Relaxed structures from a DFT study of a Si vacancy near the interface of Si4O5N2 on Si(001)

They can include metastable forms and reference structures, such as a clean host or a free molecule. Learned potentials proposed many of the starting structures, and made any amorphous part.

A periodic cell (H6N22O54Si153, charge -1, net moment 1 μB), relaxed in r2SCAN:
235
Lattice="11.5491 0 0 0 11.5491 0 -0.5436 -0.5228 28.8671" pbc="T T T"
O 10.917 7.277 0.116
O 3.318 11.331 0.333
O 0.416 11.362 0.316
Si 9.315 3.834 0.546
Si 10.319 11.415 0.514
O 5.167 6.039 0.607
Si 4.962 11.257 0.634
Si 2.207 3.577 0.672
Si 4.591 7.55 0.666
Si 5.195 3.294 0.827
Si 9.485 7.448 0.978
Si 2.294 7.609 1.039
Si 1.865 11.367 1.141
Si 9.582 1.796 1.82
O 5.575 8.091 1.847
Si 5.491 5.244 2.049
Si 1.823 5.543 2.047
Si 9.578 9.575 1.97
Si 5.501 1.471 2.144
Si 9.409 5.518 2.209
Si 1.865 1.843 2.256
Si 5.557 9.68 2.305
Si 1.847 9.445 2.411
Si 7.603 1.738 3.282
Si 11.375 1.874 3.428
Si 7.423 5.612 3.42
Si 11.423 5.574 3.436
Si 7.641 9.668 3.413
Si 3.681 5.575 3.535
Si 11.361 9.471 3.536
Si 3.725 1.74 3.661
Si 3.722 9.591 3.776
Si 7.526 7.619 4.722
Si 11.384 -0.081 4.811
Si 7.607 -0.045 4.85
Si 7.525 3.67 4.761
Si 11.38 7.512 4.829
Si 11.405 3.723 4.876
Si 3.73 7.532 4.906
Si 3.733 3.702 4.955
Si 3.677 -0.075 5.101
Si 9.503 -0.077 6.23
Si 9.448 3.728 6.188
Si 1.759 7.553 6.211
Si 5.676 7.578 6.22
Si 9.437 7.552 6.157
Si 1.689 -0.087 6.291
Si 5.695 -0.082 6.288
Si 1.768 3.707 6.267
Si 5.682 3.699 6.264
Si 9.479 9.496 7.538
Si 9.491 1.832 7.608
Si 1.77 5.654 7.613
Si 5.686 5.657 7.605
Si 9.457 5.657 7.57
Si 1.73 9.493 7.565
Si 5.659 9.503 7.599
Si 1.741 1.813 7.657
Si 5.675 1.815 7.683
Si -0.166 9.501 8.947
Si 3.672 9.521 8.898
Si -0.164 1.828 9.021
Si 3.69 1.816 8.98
Si 7.615 1.814 9.034
Si -0.166 5.671 8.972
Si 3.721 5.674 8.956
Si 7.586 5.664 8.995
Si 7.591 9.499 8.957
Si -0.147 -0.136 10.345
Si 3.688 -0.134 10.298
Si 3.663 3.748 10.339
Si -0.14 7.614 10.341
Si 3.675 7.633 10.302
Si 7.622 -0.151 10.364
Si -0.162 3.756 10.365
Si 7.602 3.759 10.378
Si 7.608 7.598 10.351
Si 5.629 -0.145 11.625
Si 5.617 3.725 11.646
Si 5.624 7.668 11.62
Si 1.79 -0.112 11.705
Si 1.774 7.6 11.734
Si 9.539 -0.193 11.79
Si 1.738 3.819 11.755
Si 9.513 3.776 11.782
Si 9.529 7.597 11.75
Si 5.512 5.714 12.88
Si 1.753 1.838 13.049
Si 5.6 1.76 12.976
Si 9.463 1.787 13.067
Si 9.626 5.721 13.15
Si 1.863 9.537 13.11
Si 5.736 9.556 13.066
Si 1.599 5.733 13.19
Si 9.63 9.437 13.247
Si 7.492 5.798 14.051
Si 3.65 5.746 14.323
Si 7.483 1.718 14.371
Si -0.174 1.825 14.427
Si 3.71 1.853 14.372
Si 3.84 9.527 14.436
Si 7.627 9.602 14.539
Si 0.081 9.386 14.669
Si -0.256 5.945 15.037
Si 7.286 3.853 15.26
Si 7.443 7.538 15.627
Si 3.628 3.816 15.692
Si -0.144 -0.119 15.793
Si 3.769 -0.055 15.751
Si 3.631 7.601 15.8
Si 11.219 3.668 15.9
Si 7.634 -0.025 16.049
Si 1.226 7.671 16.235
Si 9.458 6.85 16.619
Si 8.978 3.731 16.763
Si 5.591 4.449 16.797
Si 1.808 -0.225 16.973
H 1.819 1.776 16.958
Si 1.728 3.314 16.991
Si 5.647 6.815 16.962
Si 5.57 -0.046 17.27
Si 9.696 -0.062 17.437
N 9.073 5.296 17.431
O 8.204 2.619 17.761
O 1.112 7.975 17.881
O 5.314 10.079 18.108
O 5.997 3.924 18.339
N 9.785 7.512 18.271
O 9.553 10.148 18.351
N 5.599 1.293 18.452
O 6.152 6.934 18.532
O 10.183 1.068 18.555
Si 6.822 2.554 18.616
O 2.023 3.66 18.573
Si 9.611 5.92 18.887
Si 1.822 -0.103 19.287
O 3.294 8.613 19.298
Si 9.409 8.835 19.281
O 11.002 5.262 19.406
Si 1.663 8.35 19.366
Si 4.357 9.849 19.423
N 3.525 -0.183 19.611
Si 4.502 1.229 19.813
Si 7.092 7.048 19.846
N 1.018 1.425 19.913
N 7.802 8.635 19.881
N 1.12 9.945 19.931
Si 10.841 1.25 20.037
Si 1.905 2.972 20.042
O 7.325 2.317 20.132
N 8.433 5.92 20.105
O 1.25 7.038 20.338
N 3.454 2.445 20.605
O 7.501 -0.339 20.726
Si 0.384 5.643 20.68
O 10.363 8.934 20.66
O 5.373 9.569 20.662
O 10.58 -0.08 20.915
O 10.137 2.433 20.905
O 1.29 4.26 20.933
Si 6.982 9.688 20.938
H 6.151 6.883 20.954
Si -0.119 10.107 21.107
Si 7.011 1.136 21.222
N 5.334 1.064 21.37
Si 8.993 5.625 21.691
N 10.74 5.865 21.962
H 2.875 0.447 22.114
Si 3.851 1.538 22.092
O 8.618 4.127 22.185
Si 9.227 2.634 22.25
O 7.983 1.593 22.436
O 7.28 9.22 22.484
O 8.081 6.647 22.561
O 0.569 10.279 22.598
Si 7.207 7.802 23.266
O 5.619 7.418 23.355
O 10.126 2.451 23.575
H 1.339 4.84 23.647
O 3.919 2.01 23.654
Si 10.952 6.162 23.654
O 10.77 7.751 24.006
Si 1.002 10.839 24.09
H 7.043 4.404 24.294
N 0.851 5.47 24.27
O 3.218 8.083 24.332
O 2.496 -0.101 24.377
O 9.652 5.536 24.426
O 0.023 0.506 24.506
Si 4.7 7.51 24.682
Si 3.562 1.008 24.925
Si 10.5 1.638 24.914
N 7.821 7.761 24.876
N 7.1 4.956 25.139
N 0.869 9.457 25.093
Si 8.378 6.092 25.271
Si 10.893 8.734 25.298
O 4.904 0.247 25.423
O 4.593 6.025 25.369
O 9.781 9.897 25.429
Si 2.186 8.485 25.54
O 9.237 0.907 25.62
N 5.369 8.622 25.813
Si 1.341 5.532 25.928
O -0.465 2.717 25.96
Si 7.054 8.832 26.008
N 7.274 10.556 26.02
O 3.029 1.924 26.15
Si 5.731 5.141 26.153
O 1.818 7.052 26.212
Si 8.908 11.002 26.251
O 2.467 4.444 26.355
Si 5.931 -0.083 26.654
O 10.888 7.876 26.663
O 2.946 9.363 26.655
N 5.094 3.669 26.782
N 8.86 6.151 26.901
Si 3.399 3.28 27.005
N -0.007 5.225 26.964
Si 4.448 9.102 27.171
O 6.485 1.301 27.297
Si -0.386 3.582 27.32
O 6.293 6.027 27.405
Si 10.453 6.484 27.381
O 7.459 8.375 27.521
O 9.238 10.988 27.844
Si 6.073 2.755 27.928
Si 7.63 6.791 27.922
N 5.098 10.538 27.881
O 0.712 2.843 28.235
O 9.858 3.551 28.24
O 4.388 7.891 28.223
O 7.42 3.448 28.493
H 1.216 7.324 28.554
N 3.19 3.005 28.726

A periodic cell (H6N22O54Si153, charge -2), relaxed in r2SCAN:
235
Lattice="11.5491 0 0 0 11.5491 0 -0.5436 -0.5228 28.8671" pbc="T T T"
O 10.897 7.292 0.138
O 3.293 11.335 0.308
O 0.395 11.362 0.289
Si 10.299 11.428 0.509
Si 9.294 3.844 0.565
O 5.148 6.043 0.598
Si 4.935 11.261 0.629
Si 2.198 3.578 0.661
Si 4.568 7.553 0.656
Si 5.193 3.3 0.832
Si 9.456 7.458 0.993
Si 2.268 7.617 1.023
Si 1.841 11.371 1.123
Si 9.548 1.797 1.82
O 5.547 8.1 1.836
Si 5.465 5.252 2.048
Si 1.785 5.55 2.023
Si 9.54 9.593 1.969
Si 5.473 1.47 2.138
Si 1.831 1.847 2.238
Si 9.366 5.526 2.221
Si 5.524 9.687 2.302
Si 1.813 9.451 2.397
Si 7.566 1.743 3.276
Si 11.343 1.878 3.419
Si 7.381 5.624 3.428
Si 11.39 5.584 3.427
Si 7.603 9.679 3.415
Si 3.636 5.585 3.515
Si 11.328 9.48 3.53
Si 3.687 1.747 3.644
Si 3.683 9.595 3.764
Si 7.486 7.631 4.73
Si 11.345 -0.074 4.811
Si 7.472 3.674 4.761
Si 11.34 7.52 4.828
Si 7.563 -0.034 4.856
Si 3.68 3.716 4.932
Si 11.362 3.731 4.866
Si 3.684 7.536 4.897
Si 3.632 -0.07 5.085
Si 9.46 -0.069 6.234
Si 5.614 3.713 6.25
Si 9.4 3.737 6.178
Si 1.717 7.559 6.209
Si 5.625 7.584 6.215
Si 9.396 7.562 6.16
Si 1.651 -0.085 6.288
Si 5.634 -0.076 6.287
Si 1.724 3.714 6.257
Si 9.432 9.505 7.539
Si 1.698 1.819 7.647
Si 9.439 1.849 7.602
Si 1.724 5.657 7.608
Si 5.624 5.659 7.593
Si 9.41 5.661 7.562
Si 1.687 9.495 7.565
Si 5.598 9.506 7.596
Si 5.588 1.834 7.662
Si 3.62 9.515 8.916
Si 7.53 9.512 8.946
Si 11.341 9.513 8.946
Si 3.622 1.818 9.004
Si 7.527 1.831 8.985
Si 11.344 1.828 9.007
Si 3.669 5.676 8.964
Si 7.529 5.666 8.976
Si 11.336 5.676 8.965
Si -0.185 -0.121 10.342
Si 3.636 -0.144 10.323
Si 7.559 -0.113 10.318
Si -0.191 7.62 10.332
Si 3.619 7.622 10.325
Si 7.545 7.6 10.331
Si 3.599 3.764 10.367
Si 7.509 3.751 10.35
Si 11.347 3.754 10.351
Si 5.597 -0.129 11.622
Si 5.578 7.671 11.627
Si 9.46 -0.195 11.722
Si 1.738 -0.138 11.733
Si 5.55 3.74 11.68
Si 9.436 3.697 11.707
Si 9.463 7.629 11.708
Si 1.667 3.823 11.792
Si 1.7 7.631 11.75
Si 5.405 5.74 12.922
Si 5.568 1.764 12.998
Si 9.469 5.661 12.984
Si 9.439 1.744 13.051
Si 1.742 1.823 13.056
Si 5.738 9.567 13.055
Si 1.532 5.777 13.232
Si 1.794 9.525 13.177
Si 9.615 9.477 13.183
Si 7.423 5.774 14.042
Si -0.179 1.725 14.409
Si 7.475 1.699 14.376
Si 3.686 1.871 14.406
Si 3.557 5.809 14.433
Si 3.853 9.563 14.417
Si 7.645 9.605 14.507
Si 11.085 5.71 14.734
Si -0.011 9.24 14.721
Si 7.303 3.835 15.272
Si 7.61 7.524 15.578
Si 3.632 3.84 15.733
Si -0.113 -0.196 15.759
Si 3.765 -0.045 15.773
Si 11.224 3.568 15.835
Si 3.787 7.69 15.875
Si 7.663 -0.049 16.047
Si 9.63 6.827 16.558
Si 1.707 8.608 16.631
Si 9.033 3.722 16.74
Si 5.634 4.46 16.806
Si 5.819 6.824 16.922
H 1.831 1.789 17.009
Si 1.735 3.281 17.004
Si 1.837 10.967 16.984
Si 5.599 -0.056 17.266
Si 9.758 -0.053 17.4
N 9.239 5.29 17.398
O 8.252 2.645 17.766
O 1.268 7.917 18.097
O 5.364 10.075 18.13
N 9.896 7.524 18.211
O 9.658 10.165 18.34
N 5.651 1.297 18.446
O 6.034 3.932 18.351
O 10.228 1.086 18.528
O 6.258 6.95 18.511
Si 6.867 2.563 18.612
O 1.986 3.685 18.588
Si 9.73 5.941 18.862
Si 9.51 8.842 19.239
Si 1.878 -0.135 19.297
O 11.114 5.318 19.433
O 3.417 8.596 19.482
Si 4.445 9.863 19.473
N 3.587 -0.178 19.616
Si 1.792 8.33 19.576
Si 4.553 1.239 19.803
Si 7.191 7.073 19.82
N 1.069 1.405 19.898
N 7.901 8.658 19.852
Si 10.889 1.243 20.006
Si 1.936 2.962 20.044
O 7.375 2.329 20.128
N 8.535 5.951 20.074
N 1.234 9.937 20.059
O 1.364 7.021 20.531
N 3.495 2.446 20.593
O 10.443 8.921 20.638
O 7.592 -0.316 20.731
O 5.487 9.614 20.692
Si 0.457 5.632 20.75
O 10.615 -0.09 20.877
O 10.194 2.424 20.891
H 6.246 6.91 20.925
Si 7.096 9.704 20.932
O 1.33 4.226 20.983
Si -0.08 10.114 21.132
Si 7.064 1.149 21.216
N 5.387 1.079 21.363
Si 9.045 5.629 21.675
N 10.778 5.855 21.993
H 2.934 0.435 22.105
Si 3.897 1.538 22.08
O 8.663 4.127 22.147
Si 9.278 2.638 22.23
O 8.028 1.608 22.435
O 8.11 6.631 22.549
O 7.386 9.213 22.473
O 0.522 10.311 22.653
O 5.65 7.454 23.337
Si 7.25 7.8 23.255
O 3.944 2.014 23.643
O 10.171 2.456 23.56
H 1.3 4.767 23.701
Si 10.968 6.154 23.681
O 10.793 7.742 24.04
Si 0.998 10.863 24.129
H 7.064 4.395 24.298
N 0.865 5.463 24.293
O 3.231 8.088 24.322
O 2.501 -0.085 24.372
O 9.66 5.527 24.437
O 0.043 0.536 24.58
Si 4.719 7.519 24.663
Si 3.571 1.02 24.917
Si 10.493 1.662 24.925
N 7.839 7.755 24.872
N 7.113 4.95 25.141
N 0.877 9.469 25.114
O 4.613 6.027 25.336
Si 8.389 6.087 25.281
Si 10.902 8.742 25.321
O 4.905 0.251 25.421
O 9.789 9.908 25.429
Si 2.2 8.494 25.534
O 9.218 0.917 25.594
N 5.381 8.621 25.805
O 11.023 2.763 25.973
Si 1.346 5.543 25.95
Si 7.065 8.833 25.998
N 7.273 10.558 26.008
O 3.03 1.944 26.132
Si 5.736 5.142 26.144
O 1.82 7.067 26.208
Si 8.903 11.014 26.243
O 2.477 4.463 26.369
O 2.965 9.374 26.64
Si 5.929 -0.084 26.655
O 10.885 7.896 26.692
N 5.096 3.675 26.778
N 8.865 6.154 26.911
Si 3.402 3.287 27.009
N 0 5.247 26.99
Si 4.46 9.099 27.167
O 6.479 1.302 27.293
Si -0.394 3.605 27.343
O 6.293 6.036 27.39
Si 10.451 6.501 27.406
O 7.466 8.38 27.512
O 9.223 11.013 27.834
Si 6.073 2.759 27.928
Si 7.627 6.797 27.924
N 5.099 10.536 27.88
O 0.729 2.84 28.2
O 4.382 7.881 28.206
O 9.883 3.585 28.305
O 7.434 3.452 28.455
H 1.196 7.352 28.539
N 3.191 3.004 28.723

A periodic cell (H6N22O54Si153), relaxed in r2SCAN:
235
Lattice="11.5491 0 0 0 11.5491 0 -0.5436 -0.5228 28.8671" pbc="T T T"
O 10.907 7.286 0.138
O 3.308 11.333 0.329
O 0.401 11.363 0.315
Si 10.304 11.422 0.508
Si 9.304 3.843 0.56
O 5.162 6.038 0.606
Si 4.951 11.256 0.628
Si 2.205 3.571 0.664
Si 4.584 7.549 0.663
Si 5.2 3.293 0.826
Si 9.467 7.451 0.985
Si 2.283 7.607 1.028
Si 1.853 11.366 1.133
Si 9.563 1.797 1.822
O 5.556 8.088 1.856
Si 5.479 5.243 2.048
Si 1.806 5.541 2.035
Si 9.554 9.582 1.968
Si 5.487 1.468 2.142
Si 1.848 1.841 2.249
Si 9.384 5.524 2.221
Si 5.536 9.679 2.303
Si 1.827 9.442 2.399
Si 7.582 1.737 3.283
Si 11.358 1.875 3.423
Si 7.399 5.617 3.427
Si 11.407 5.576 3.43
Si 7.617 9.673 3.413
Si 3.66 5.573 3.526
Si 11.34 9.473 3.528
Si 3.706 1.738 3.653
Si 3.695 9.588 3.767
Si 7.499 7.625 4.723
Si 11.358 -0.081 4.805
Si 7.498 3.67 4.76
Si 11.357 7.514 4.822
Si 7.575 -0.042 4.854
Si 3.708 3.701 4.945
Si 11.384 3.723 4.869
Si 3.703 7.529 4.896
Si 3.645 -0.079 5.088
Si 9.474 -0.075 6.227
Si 9.424 3.729 6.179
Si 1.734 7.553 6.203
Si 5.643 7.577 6.213
Si 9.411 7.554 6.151
Si 1.662 -0.088 6.283
Si 5.652 -0.086 6.285
Si 1.746 3.706 6.259
Si 5.651 3.696 6.259
Si 9.447 9.497 7.531
Si 1.715 1.811 7.648
Si 9.459 1.837 7.603
Si 1.741 5.654 7.603
Si 5.647 5.656 7.595
Si 9.426 5.656 7.561
Si 1.701 9.492 7.557
Si 5.618 9.498 7.596
Si 5.625 1.812 7.677
Si 3.633 9.519 8.903
Si 7.552 9.495 8.945
Si 11.354 9.508 8.934
Si 3.647 1.824 8.994
Si 7.568 1.801 9.012
Si 11.36 1.824 9.006
Si 3.684 5.677 8.956
Si 7.548 5.654 8.977
Si 11.354 5.671 8.958
Si -0.16 -0.133 10.336
Si 3.669 -0.135 10.301
Si 7.515 3.74 10.349
Si 11.348 3.751 10.344
Si -0.177 7.62 10.32
Si 3.632 7.629 10.31
Si 7.556 7.587 10.328
Si 7.601 -0.156 10.351
Si 3.608 3.768 10.357
Si 5.618 -0.129 11.621
Si 5.585 7.667 11.62
Si 1.773 -0.102 11.703
Si 5.555 3.739 11.672
Si 9.437 3.687 11.701
Si 1.715 7.638 11.744
Si 9.482 7.591 11.708
Si 1.67 3.834 11.777
Si 9.526 11.332 11.772
Si 5.401 5.738 12.911
Si 1.744 1.844 13.047
Si 5.572 1.765 12.993
Si 9.463 5.637 12.993
Si 5.757 9.564 13.042
Si 9.435 1.749 13.059
Si 1.859 9.562 13.132
Si 1.518 5.781 13.216
Si 9.624 9.405 13.228
Si 7.411 5.777 14.04
Si 7.467 1.709 14.378
Si -0.182 1.784 14.396
Si 3.686 1.881 14.395
Si 3.538 5.797 14.405
Si 3.884 9.58 14.413
Si 7.644 9.609 14.527
Si 11.081 5.722 14.734
Si 0.062 9.392 14.681
Si 7.281 3.846 15.273
Si 7.547 7.527 15.585
Si 3.61 3.844 15.726
Si -0.13 -0.106 15.782
Si 3.764 -0.025 15.766
Si 3.713 7.689 15.833
Si 11.205 3.599 15.853
Si 7.645 -0.028 16.053
Si 9.569 6.834 16.595
Si 1.625 8.642 16.609
Si 9.003 3.728 16.744
Si 5.602 4.463 16.808
H 1.794 1.806 16.982
Si 1.717 3.298 17.01
Si 5.749 6.836 16.951
Si 1.814 11.015 16.969
Si 5.582 -0.04 17.275
Si 9.726 -0.041 17.423
N 9.206 5.297 17.401
O 8.225 2.646 17.758
O 1.207 7.955 18.063
O 5.335 10.078 18.108
N 9.864 7.526 18.22
O 6.014 3.941 18.344
O 9.636 10.155 18.322
N 5.628 1.307 18.445
O 10.201 1.093 18.538
O 6.24 6.947 18.515
Si 6.845 2.57 18.619
O 1.992 3.684 18.585
Si 9.707 5.939 18.877
Si 1.862 -0.132 19.313
Si 9.482 8.848 19.253
O 11.096 5.314 19.421
O 3.381 8.608 19.41
Si 4.424 9.865 19.46
N 3.57 -0.174 19.603
Si 1.758 8.338 19.554
Si 4.536 1.242 19.813
Si 7.17 7.07 19.837
N 1.055 1.405 19.881
N 7.875 8.658 19.855
Si 10.873 1.248 20.019
Si 1.928 2.965 20.047
N 1.212 9.941 20.048
O 7.358 2.333 20.127
N 8.514 5.946 20.08
O 1.343 7.022 20.488
N 3.481 2.446 20.598
O 10.427 8.926 20.635
O 7.565 -0.316 20.719
Si 0.438 5.631 20.744
O 5.459 9.603 20.676
O 10.601 -0.09 20.878
O 10.186 2.431 20.898
H 6.216 6.905 20.932
Si 7.068 9.706 20.938
O 1.314 4.227 20.971
Si -0.094 10.115 21.142
Si 7.051 1.15 21.22
N 5.373 1.077 21.363
Si 9.033 5.631 21.687
N 10.77 5.859 21.986
H 2.92 0.438 22.105
Si 3.886 1.54 22.093
Si 9.269 2.641 22.243
O 8.651 4.128 22.151
O 8.022 1.605 22.432
O 8.101 6.648 22.539
O 7.361 9.22 22.474
O 0.526 10.308 22.648
O 5.644 7.451 23.342
Si 7.24 7.805 23.263
O 10.163 2.459 23.568
O 3.941 2.012 23.652
H 1.283 4.746 23.707
Si 10.968 6.157 23.681
O 10.796 7.743 24.036
Si 1 10.86 24.132
H 7.061 4.392 24.302
N 0.864 5.461 24.289
O 3.231 8.092 24.327
O 2.503 -0.089 24.373
O 9.654 5.53 24.425
O 0.041 0.534 24.565
Si 4.715 7.518 24.669
Si 3.571 1.014 24.926
Si 10.497 1.659 24.928
N 7.839 7.756 24.875
N 7.111 4.952 25.142
N 0.878 9.469 25.116
O 4.609 6.027 25.345
Si 8.388 6.087 25.28
Si 10.904 8.741 25.321
O 4.908 0.249 25.426
O 9.791 9.906 25.43
Si 2.201 8.493 25.539
O 9.224 0.917 25.604
N 5.383 8.619 25.812
Si 1.349 5.54 25.947
O 11.042 2.754 25.974
Si 7.067 8.832 26.005
N 7.278 10.557 26.014
O 3.032 1.936 26.143
Si 5.736 5.143 26.146
O 1.82 7.064 26.209
Si 8.908 11.012 26.244
O 2.476 4.456 26.372
Si 5.936 -0.084 26.655
O 10.888 7.893 26.692
O 2.964 9.367 26.654
N 5.098 3.673 26.782
N 8.868 6.15 26.91
Si 3.404 3.283 27.008
N 0.004 5.241 26.99
Si 4.462 9.098 27.17
O 6.488 1.3 27.297
Si -0.388 3.602 27.34
O 6.293 6.032 27.397
Si 10.456 6.496 27.402
O 7.47 8.377 27.519
O 9.232 11.008 27.838
Si 6.079 2.757 27.923
Si 7.629 6.792 27.921
N 5.105 10.536 27.884
O 0.722 2.836 28.219
O 4.395 7.889 28.225
O 9.881 3.581 28.295
O 7.43 3.451 28.478
H 1.207 7.326 28.544
N 3.194 3.001 28.729

A periodic cell (H6N22O54Si153, charge +2), relaxed in HSE06:
235
Lattice="11.5491 0 0 0 11.5491 0 -0.5436 -0.5228 28.8671" pbc="T T T"
O 10.915 7.271 0.115
O 0.406 11.361 0.343
O 3.309 11.325 0.352
Si 9.308 3.823 0.55
Si 10.313 11.413 0.526
O 5.167 6.044 0.626
Si 4.949 11.252 0.633
Si 2.202 3.581 0.682
Si 4.588 7.551 0.686
Si 5.177 3.3 0.83
Si 9.486 7.442 0.97
Si 2.292 7.602 1.061
Si 1.858 11.364 1.153
Si 9.58 1.792 1.832
O 5.563 8.09 1.875
Si 9.575 9.569 1.972
Si 5.49 1.471 2.143
Si 5.484 5.244 2.057
Si 1.823 5.539 2.067
Si 9.406 5.514 2.208
Si 1.865 1.842 2.265
Si 5.549 9.68 2.31
Si 1.842 9.443 2.423
Si 7.595 1.733 3.277
Si 11.372 1.873 3.432
Si 7.42 5.609 3.42
Si 11.417 5.571 3.438
Si 7.638 9.665 3.408
Si 3.678 5.575 3.545
Si 11.354 9.467 3.539
Si 3.725 1.737 3.666
Si 3.718 9.594 3.783
Si 7.522 7.618 4.713
Si 11.38 -0.083 4.807
Si 7.601 -0.048 4.844
Si 7.52 3.664 4.752
Si 11.375 7.508 4.826
Si 11.398 3.721 4.877
Si 3.727 7.532 4.905
Si 3.734 3.7 4.956
Si 3.677 -0.075 5.109
Si 9.429 7.55 6.146
Si 9.496 -0.081 6.221
Si 9.437 3.725 6.181
Si 1.754 7.552 6.201
Si 5.675 7.575 6.212
Si 1.683 -0.089 6.284
Si 5.698 -0.088 6.29
Si 1.765 3.706 6.258
Si 5.685 3.693 6.26
Si 9.472 9.492 7.522
Si 1.737 1.812 7.644
Si 9.48 1.827 7.596
Si 1.766 5.654 7.598
Si 5.686 5.654 7.593
Si 9.447 5.657 7.557
Si 1.727 9.49 7.552
Si 5.658 9.492 7.595
Si 5.68 1.812 7.68
Si 3.719 5.669 8.936
Si 11.376 5.671 8.947
Si 3.667 9.515 8.885
Si 7.592 9.493 8.949
Si 11.377 9.506 8.923
Si 3.688 1.807 8.96
Si 7.618 1.808 9.038
Si 11.375 1.822 8.996
Si 7.582 5.667 8.988
Si -0.159 -0.136 10.322
Si 3.683 -0.14 10.28
Si 3.675 3.742 10.309
Si -0.17 3.752 10.328
Si -0.146 7.618 10.307
Si 3.679 7.623 10.283
Si 7.611 -0.165 10.359
Si 7.606 3.766 10.369
Si 7.602 7.596 10.351
Si 5.612 -0.149 11.615
Si 5.62 3.713 11.625
Si 5.614 7.678 11.619
Si 1.778 -0.118 11.67
Si 1.737 3.759 11.697
Si 1.762 7.613 11.698
Si 9.543 7.629 11.735
Si 9.533 -0.183 11.77
Si 9.529 3.771 11.768
Si 5.538 5.705 12.846
Si 1.745 1.81 13.031
Si 5.603 1.756 12.957
Si 9.442 1.789 13.05
Si 1.693 5.689 13.083
Si 9.653 5.742 13.116
Si 1.843 9.538 13.078
Si 5.693 9.563 13.075
Si 9.604 9.459 13.239
Si 7.524 5.78 14.028
Si 3.707 1.813 14.335
Si 3.68 5.694 14.311
Si 7.475 1.728 14.365
Si -0.191 1.768 14.39
Si 3.779 9.516 14.448
Si 7.604 9.683 14.52
Si 0.063 9.409 14.639
Si -0.047 5.744 14.802
Si 7.269 3.863 15.257
Si 7.3 7.582 15.485
Si 3.66 3.758 15.676
Si -0.193 -0.123 15.81
Si 3.76 -0.056 15.754
Si 3.556 7.546 15.76
Si 11.201 3.591 15.87
Si 7.611 0.022 16.065
Si 1.085 7.717 16.171
Si 8.961 3.771 16.746
Si 5.586 4.441 16.809
Si 9.098 6.975 16.822
H 1.834 1.75 16.943
Si 1.768 0.141 16.976
Si 1.724 3.391 16.97
Si 5.595 6.801 16.979
Si 5.552 -0.009 17.29
N 9.123 5.363 17.396
Si 9.654 -0.03 17.474
O 8.213 2.685 17.766
O 1.051 8.078 17.8
O 5.301 10.115 18.108
O 6.004 3.946 18.34
N 9.677 7.58 18.31
N 5.579 1.337 18.44
O 9.457 10.185 18.376
O 2.021 3.613 18.538
O 6.238 6.959 18.476
O 10.188 1.097 18.559
Si 6.825 2.572 18.627
Si 9.628 5.948 18.92
O 3.249 8.676 19.196
Si 1.805 -0.039 19.333
Si 1.627 8.405 19.316
O 11.039 5.334 19.363
Si 9.334 8.915 19.364
Si 4.33 9.888 19.414
N 3.508 -0.137 19.582
Si 4.493 1.272 19.823
N 1 1.466 19.926
Si 7.082 7.042 19.876
N 1.09 9.996 19.883
N 7.753 8.644 19.951
Si 10.82 1.284 20.062
O 7.337 2.299 20.119
Si 1.902 3 20.059
N 8.434 5.916 20.097
O 1.233 7.095 20.27
N 3.443 2.475 20.604
Si 0.386 5.699 20.68
O 10.361 8.976 20.659
O 5.311 9.577 20.659
O 7.453 -0.341 20.756
O 10.568 -0.059 20.907
O 10.124 2.458 20.923
O 1.297 4.317 20.881
H 6.074 6.82 20.911
Si 6.909 9.701 21
Si -0.116 10.145 21.119
Si 7 1.148 21.239
N 5.32 1.103 21.356
Si 8.988 5.648 21.716
N 10.741 5.902 21.944
H 2.87 0.471 22.094
Si 3.845 1.563 22.11
O 8.613 4.148 22.178
Si 9.215 2.656 22.283
O 7.967 1.618 22.438
O 8.047 6.71 22.489
O 7.197 9.24 22.528
O 0.598 10.306 22.573
Si 7.168 7.803 23.291
O 5.594 7.393 23.357
O 10.108 2.457 23.595
O 3.925 2.018 23.66
H 1.211 4.717 23.697
Si 10.947 6.182 23.662
O 10.78 7.761 24.016
Si 1.004 10.853 24.099
H 7.038 4.378 24.317
N 0.83 5.462 24.263
O 3.213 8.076 24.331
O 2.49 -0.073 24.358
O 9.602 5.563 24.353
O 0.004 0.507 24.48
Si 4.686 7.496 24.697
Si 3.562 1.013 24.938
Si 10.49 1.63 24.933
N 7.802 7.756 24.876
N 7.09 4.957 25.141
N 0.869 9.465 25.08
Si 8.363 6.092 25.271
Si 10.895 8.741 25.316
O 4.896 0.241 25.423
O 4.589 6.018 25.384
O 9.774 9.889 25.45
Si 2.181 8.479 25.535
O 9.233 0.892 25.628
N 5.359 8.612 25.821
Si 1.328 5.523 25.927
O -0.466 2.702 25.974
Si 7.04 8.83 26.02
N 7.264 10.551 26.034
O 3.03 1.931 26.152
Si 5.728 5.137 26.165
O 1.793 7.046 26.187
O 2.454 4.438 26.348
Si 8.898 10.993 26.272
Si 5.916 -0.09 26.661
O 10.898 7.873 26.668
O 2.936 9.343 26.659
N 5.089 3.67 26.794
N 8.867 6.155 26.888
Si 3.393 3.287 27.01
N -0.017 5.215 26.962
Si 4.436 9.092 27.18
O 6.458 1.294 27.304
Si -0.397 3.576 27.332
O 6.302 6.017 27.411
Si 10.456 6.483 27.382
O 7.459 8.366 27.521
Si 6.059 2.747 27.935
Si 7.637 6.785 27.915
N 5.081 10.532 27.885
O 9.231 10.986 27.861
O 9.839 3.543 28.239
O 4.38 7.899 28.25
O 0.691 2.85 28.264
O 7.404 3.422 28.521
H 1.214 7.305 28.574
N 3.178 3.014 28.73
